DFT results

Calculations on Ba<sub>4</sub>ZnCd (P4/mmm, no. 123) (superlattice, 1/1 stacking) with PBEsol+D3(BJ) (remark: doubtful: it includes the strain energy of another functional's geometry) yield an energy of formation of -0.10 eV per atom. Calculations on CdZn2SeTe2 (C222) with HSE06 yield an energy of formation of -0.50 eV per atom. With MACE-MPA-0 (machine-learned potential), we obtain for CeCoSiH (P4/nmm) an energy of formation of -0.74 eV per atom. Calculations on PdPtSe<sub>4</sub> (P2<sub>1</sub>/c, no. 14) (superlattice, 1/1 stacking) with WC (remark: doubtful: it includes the strain energy of another functional's geometry) yield an energy of formation of -0.26 eV per atom. With PBEsol, we obtain for ZrNb<sub>2</sub>N (P4/nmm, no. 129) an energy of formation of -0.94 eV per atom. Calculations on Hf<sub>2</sub>Zr<sub>2</sub>RuRh<sub>3</sub> (Amm2, no. 38) (superlattice, 1/1 stacking) with PET-OMat-S (machine-learned potential) yield an energy of formation of -0.81 eV per atom. With TPSS, we obtain for NbNiPd (Pmmm, no. 47) (superlattice, 1/1 stacking) an energy of formation of -0.31 eV per atom. Calculations on VCoSiGe (Pmm2, no. 25) (superlattice, 1/1 stacking) with LDA (remark: doubtful: it includes the strain energy of another functional's geometry) yield an energy of formation of -0.38 eV per atom. Calculations on CuRuAl2 (P4/mmm) (1 + 1 superlattice) with LDA (remark: doubtful: it includes the strain energy of another functional's geometry) yield an energy of formation of -0.51 eV per atom. With LDA, we obtain for Ti4GeBCP (P-6m2) (2 + 2 superlattice) (remark: doubtful: it includes the strain energy of another functional's geometry) an energy of formation of -0.85 eV per atom. With MACE-MPA-0 (machine-learned potential), we obtain for LaCl<sub>2</sub>I (P2<sub>1</sub>/m, no. 11) an energy of formation of -2.28 eV per atom. With r²SCAN+SOC, we obtain for Ag<sub>2</sub>ZnCdInGa (Pm, no. 6) (superlattice, 2/2 stacking) (remark: doubtful: it includes the strain energy of another functional's geometry) an energy of formation of 0.04 eV per atom.